CuAl7 in P4/mmm, neutral Cu-on-Al antisite (site 4 of 4), 32-atom cell | DFT (PBEsol) | density of states within about 0.4 eV of the Fermi energy 0.366 states/eV per atom